BEEF-vdW predicts that TaV$_3$B$_4$ in Cm, #8 (Cm order) has a density of states within about 0.4 eV of the Fermi level of 0.327 states/eV per atom.